Calculated properties

Formula & Case & Theory & Remark & Vacuum work function [eV] \\
\hline
carbon (C) & ultrathin sheet, -1% uniaxial strain in its plane, at right angles to a shortest lattice vector & PBEsol & - & 4.3 \\
MoReSe$_4$ & ultrathin sheet, +1% biaxial strain in its plane & PBE & - & 4.3 \\
vanadium(III) oxybromide (VOBr) & ultrathin sheet, +4% uniaxial strain along a shortest lattice vector & PBE & - & 5.0 \\
SnGeS$_2$TeSe & ultrathin sheet, +3% uniaxial strain in its plane, at right angles to a shortest lattice vector, other dimensions held & PBE & - & 5.3 \\
titanium diselenide (TiSe$_2$) & ultrathin sheet & r²SCAN & doubtful & 5.4 \\
Sb$_2$TaNbS$_8$ & ultrathin sheet, -1% biaxial strain in its plane & HSE06+D3(BJ)-ATM & doubtful & 5.6 \\
niobium disulfide (NbS$_2$) & ultrathin sheet & r²SCAN & - & 6.2 \\
iron(II) selenide (FeSe) & ultrathin sheet, +1% biaxial strain in its plane & PBEsol & doubtful & 4.4 \\
GeSSe & ultrathin sheet & PW91 & doubtful & 5.5 \\
PdNb2Te6 & sheet & LDA & - & 5.0 \\
MoVS$_4$ & ultrathin sheet & PBEsol & - & 6.0 \\
Ta2GeO2 & sheet & optB88-vdW & - & 5.2 \\